Calculated properties

SrZn$_{2}$Sb$_{2}$ (space group P$\bar{3}$m1), (10$\bar{1}$1)-oriented surface | r2SCAN+rVV10 | ionization potential (IP): 3.86 eV
Ag$_{3}$NSeO$_{3}$ (space group R3c) | HSE06 | calculated minimum direct band gap: 2.01 eV
Fe$_{5}$Co (space group Cmmm), (100)-oriented surface | r2SCAN | work function Φ: 4.88 eV
Bi$_{4}$MgO$_{9}$ (space group P2/c), (111)-oriented surface | r2SCAN | specific surface energy: 0.56 J/m²
NiGa$_{7}$(BF$_{4}$)$_{8}$ (space group P1), (010)-oriented surface | r2SCAN | specific surface energy: 0.05 J/m²
lanthanum nitride (space group I4mm) | the study of doping limits (r2SCAN, against HSE06's band edges) | p-type Fermi-level pinning energy above the valence-band maximum: 0.66 eV | E$_{C}$ − E$_{F}$ at the n-type doping limit: -1.874 eV
Sr$_{3}$CrN$_{3}$ (space group P6$_{3}$/m), neutral Va$_\text{N}$, N-rich | r2SCAN | ΔE$_{f}$: 3.13 eV
LaRhHg$_{2}$ (space group Cmcm) | r2SCAN | B$_{0}$: 76 GPa
Cu2GeTe3 (space group Imm2) | LDA | magnetic moment: 0.00 μB/atom
Y2Rh3Ge (space group R-3m), (10-14) surface | r2SCAN | specific surface energy: 1.67 J/m²
Hf$_{4}$NbN$_{5}$ (space group I4/m) | r2SCAN | magnetic moment: 0.00 μB/atom
delafossite AgInO2 (space group R-3m) | r2SCAN (remark: no self-trapped carrier was found) | self-trapping energy for holes: 0.00 eV